DFT results

[DFT-r2SCAN] Ba24IrO(BO2)(BO3)7P7 (Cm): density = 4.80 g/cm³, energy above competing phases = 70 meV/atom, cohesive energy = 5.48 eV/atom
[r2SCAN+U] K16CoMo7O32 (Pm): volume = 17.9 Å³ per atom
[DFT-r2SCAN] ordered KMg0.5Zn0.5As (Ibam): electronic permittivity by r2SCAN = 6.83
[r2SCAN+U] VP2O6 (C2/c): calculated least direct gap = 2.99 eV
[DFT-r2SCAN] Sc2Ta3Hg2C4 (P-3m1), (0001) surface: work function = 4.22 eV
[HSE06+D3] (NO2)8Ag(PF6)7F6 (Cmmm): calculated band gap with spin-orbit coupling = 3.44 eV, density = 2.64 g/cm³, energy above competing phases = 20 meV/atom
[r2SCAN+rVV10] Pb2ThO4 (I4/mmm): bulk modulus = 53 GPa
[the study of adsorption in HSE06+D4 (starting from r2SCAN's structures)] Mg12Zn7Al2 (P3), (0001) surface: adsorption energy of OH by HSE06+D4 = -1.59 eV, adsorption energy of Cl by HSE06+D4 = -1.80 eV, adsorption energy of Cl less that of OH by HSE06+D4 = -0.22 eV
[DFT-HSE06] MgBe2S3 (Cmc2_1): calculated band gap = 5.06 eV
[DFT-r2SCAN] Cs2GaAlSe3S (C2/c), (110) surface: surface energy = 0.31 J/m²
[MS2] Ca4TiSn3O12 (R-3): formation energy = -2.54 eV per atom
[r2SCAN+rVV10] NiPt2Ag2 (R-3m): formation energy = -0.06 eV per atom
[r2SCAN+U] Ca2Mo3O8 (P-1): bulk modulus = 125 GPa
[DFT-r2SCAN] YSnSi (Cmcm): shear modulus = 46 GPa, Young's modulus = 115 GPa
[learned potential, on a structure that it relaxed and DFT didn't] Ta2NbN3 (P-62m), (11-20) facet: adsorption energy of CO by a learned potential, on a structure that it relaxed and DFT didn't = -2.07 eV
[DFT-r2SCAN] CrTiN2 (I41/amd), (100) surface: work function = 3.26 eV
[HSEsol] Ba23HgSb8(BO3)8 (P3m1): calculated band gap with spin-orbit coupling = 0.57 eV, density = 5.09 g/cm³, energy above competing phases = 46 meV/atom
[DFT-r2SCAN] La2MgSnO6 (R-3): volume = 12.9 Å³ per atom
[r2SCAN+rVV10] Cs2PdTe2 (C2/m): volume = 37.3 Å³ per atom
[DFT-r2SCAN] LaFe9Si4 (I4/mcm), (211) surface: surface energy = 1.96 J/m²
[r2SCAN+U] W7SbO24 (P-1): formation energy = -2.05 eV per atom
[DFT-r2SCAN] CoOsSiP7 (Pc), (301) facet, spin polarisation off (remark: may be polar): surface energy = 1.47 J/m²
[DFT-r2SCAN] Y23CuAl8O48 (P1): bulk modulus = 147 GPa
[r2SCAN+rVV10] BiNiFeSbS2 (P2_1), (001) facet: surface energy = 0.71 J/m²
[r2SCAN+rVV10] Ba3OTe2 (Pnma): volume = 36.5 Å³ per atom
[DFT-r2SCAN] alpha-PbO2-type MgF2: shear modulus = 53 GPa, Young's modulus = 136 GPa; vs experiment: MgF2 (P42/mnm): Young's modulus = 139 GPa; MgF2 (rutile, P42/mnm): shear modulus = 54.31 GPa (single crystal, 298 K, Hill average from single-crystal constants, ultrasonic pulse)
[DFT-PBEsol] Ta7Rh23Pt10 (P-6m2): magnetic moment = 0.00 μB per atom
[DFT-r2SCAN] Mg5Ta4O15 (P1): shear modulus = 100 GPa, Young's modulus = 251 GPa
[DFT-HSE06] Na3Li8CuAl12O24 (P1): formation energy = -2.72 eV per atom
[r2SCAN+rVV10] K4Ti9Sb6Te6 (R-3m): exfoliation energy = 34.7 meV/Å², exfoliation energy without the dispersion term = 28.2 meV/Å²
[RPBE] LaRu2Si (Cmcm): adsorption energy of H by RPBE = -0.53 eV, adsorption energy of NH2 by RPBE = -0.72 eV, adsorption energy of H less that of NH2 by RPBE = 0.19 eV
[r2SCAN+rVV10] Ta9S16 (P-3m1): density = 7.64 g/cm³, cohesive energy = 6.22 eV/atom, states at Fermi level = 0.405 per eV per atom